First-principles data

At the PET-OMAD-S (machine-learned potential) level, Ta$_2$VMoP$_4$ (No. 6) (+2% uniaxial strain along [010]) shows an average volume per atom of 14.9 Å^3/atom.
According to vdW-DF-cx, Ag$_2$SnHfO$_4$ (No. 8) has a heat of formation of -1.68 eV atom⁻¹.
According to MS2, HfZrNbN$_3$ (No. 44) (+1.5% biaxial strain in the (100) plane) has a mean density of states in a window of roughly ±0.2 eV centred on E$_F$ of 0.345 states/eV per atom.
According to r²SCAN+D3(BJ), PBr3 (P63) has a density of 3.368 g/cc, an average nearest-neighbor distance of 2.237 Å, a unit-cell parameter a of 6.644 Å, a lattice parameter c of 6.982 Å and an average distance from the Br site to the atoms in its nearest-neighbour shell of 2.237 Å. Experimentally, PBr3 (Pnma) has a density of 3.47 g/cm³ (from unit cell).